Computed values

compound & symmetry & case & theory & remark & result \\
\hline
ScTaNi4Ga2 & P-6m2 & - & DFT (PBEsol) & - & density of states within about 0.2 eV of the Fermi level 0.608 states/eV per atom \\
tetragonal Mn-Al-Pt compound Mn$_2$AlPt & P4/mmm, #123 & - & DFT-LDA & not the ground state & density of states within about 0.2 eV of the Fermi level 0.945 states/eV per atom; mean Fermi velocity 3.160 10⁵ m/s; spin polarisation near the Fermi level 1.04 %; largest spin moment on one atom 2.085 μB \\
Mg3La3NiPd2 & P-62m & -1% biaxial strain in the (10-10) plane & DFT (PBEsol) & - & density of states within about 0.2 eV of the Fermi level 0.739 states/eV per atom; energy relative to the unstrained cell 1.183 meV/atom; mean in-plane stress, positive in tension -0.861 GPa \\
tetragonal ordered FeGa$_{0.2}$Al$_{0.8}$ & P4/mmm, #123 & - & DFT-LDA & - & density of states within about 0.2 eV of the Fermi level 1.113 states/eV per atom; spin polarisation near the Fermi level -65.84 %; largest spin moment on one atom 0.737 μB \\